Calculated properties

Calculations on Ru substituting for Ni at the Σ3 (111)[1-10] symmetric tilt grain boundary in CsCl-type NiAl (1.76 solute atoms per nm²) with r2SCAN meta-GGA (remark: not checked against measurements) yield a segregation energy from the same sort of site in bulk NiAl (negative if bound) at the most stable site of -0.18 eV.